Formula	System	Functional	Remark	Reaction energy for initial slab + free projectile → relaxed slab + outgoing species at rest [eV]
β-Si$_3$N$_4$(0001) functionalized with 6.0 Si–H bonds per nm² and 6.0 NH per nm²	one impact of a neutral 50 eV Ar atom, along the normal, straight-in line passing 0.10 Å from H (z = +0.6 Å) and 0.53 Å from N (z = −0.2 Å), z from the top, slab at 0 K	RPBE on r2SCAN geometries	not checked against measurements; a longer run might end differently; one trajectory, not a mean	9.03
GaN(0001), with three Cl for every four top Ga atoms	one impact of a neutral 25 eV Ar atom, incident along the normal, aimed at a point 0.1 Å from the highest atom, which is Cl, on a line that passes 0.13 Å from Cl 2.1 Å above the top and 0.40 Å from Ga at the top, slab at 0 K	PBEsol on r2SCAN geometries	not checked against measurements; one trajectory, not a mean; too near zero to tell its sign	0.04